DFT results

Crystal & Method & r(Sn-O), leaving ligand, reactant geometry [Å] & Cumulative Wiberg-Mayer bond order of the leaving ligand to the remaining fragment & Inverse compliance constant of the breaking bond [N/m] & q_Bader(leaving ligand) in the reactant [e] & Bond snapping energy (electronic, unrelaxed fragments) [kJ mol⁻¹] \\
\hline
gas-phase reaction Sn(OiPr)4 → Sn(OiPr)3 + OiPr & PBE0-D3(BJ) & 1.952 & 0.73 & 317 & -0.61 & 333 \\
the gas-phase reaction Sn(OMe)2 → Sn(OMe) + OMe & PBE0-D3(BJ) & 1.986 & 0.81 & 283 & -0.66 & 348 \\
gas-phase reaction Sn(NMe2)2(OiPr)2 → Sn(NMe2)2(OiPr) + OiPr & PBE0-D3(BJ) & 1.972 & 0.69 & 290 & -0.63 & 330 \\
gas-phase reaction SnMe3(OH) → SnMe3 + OH & PBE0-D3(BJ) & 1.987 & 0.72 & 298 & -0.67 & 404 \\
gas-phase reaction SnH3(OiPr) → SnH3 + OiPr & PBE0-D3(BJ) & 1.970 & 0.73 & 313 & -0.65 & 328 \\